First-principles data

PBEsol gives TaMo2N3 [P-3m1, #164] (+1.5% equibiaxial strain in (10-10), other strain components zero) a density of states within about 0.4 eV of the Fermi energy of 0.431 states/eV per atom, an E(ε) − E(0) of 12.42 meV atom⁻¹ and an average in-plane normal stress (+ tensile, − compressive) of 12.74 GPa. PBEsol gives Al2NP [R3m, #160] ((0001) in-plane biaxial strain of -2.4%) (remark: without LO-TO splitting) a highest phonon wavenumber at q = 0 (without LO–TO splitting) of 642 cm-1. PBEsol predicts that Heusler FeCo2In [Fm-3m, #225] ((001) in-plane biaxial strain of -1.5%) has a mean carrier speed at the Fermi energy of 5.496 10⁵ m/s, a maximum spin magnetic moment on a single atom of 2.785 μ_B, an E(ε) − E(0) of 3.286 meV atom⁻¹ and an average in-plane normal stress (+ tensile, − compressive) of -2.515 GPa. PET-MAD-S 1.6 (machine-learned potential) gives HfTi2N3 [I4/mmm] a G_Hill of 146.8 GPa, an E_VRH of 365.6 GPa, a c11 of 443.2 GPa, a c12 of 206.8 GPa, a c13 of 96.46 GPa and a c33 of 472.2 GPa. PBEsol gives Ba2SrCaTi4O12 [I4/mmm, #139] ((110) in-plane biaxial strain of -2%) a lattice strain perpendicular to the (110) planes of 1.276 %. vdW-DF2 gives BaAlGe [P-6m2] a formation energy from the elements of -0.61 eV per atom. MACE-MPA-0 (machine-learned potential) predicts that MgSc2PbO6 [P-6m2, #187] has a c11 of 168.8 GPa, a c12 of 187.8 GPa, a c13 of 93.66 GPa, a c33 of 198.0 GPa and a c44 of 49.45 GPa. HSE06 predicts that cubic CsPbCl3 [Pm-3m, #221] has a calculated direct gap E_g,dir of 2.913 eV. PBEsol gives SnSi3O8 [Immm, #71] a calculated E_gap of 3.22 eV. r²SCAN gives Ga2Al2SbAs3 [Amm2] (+1.5% uniaxial strain along [010], other dimensions held) a calculated direct gap E_g,dir of 0.688 eV. r²SCAN predicts that Pb3ZrRu2O9 [Cmmm, #65] has a density of states within about 0.4 eV of the Fermi energy of 0.242 states/eV per atom, a spin polarization P close to the Fermi level of -85.25 % and a maximum spin magnetic moment on a single atom of 1.087 μ_B. r²SCAN predicts that a sheet of Hf3S5Se has an ionisation energy of 6.44 eV.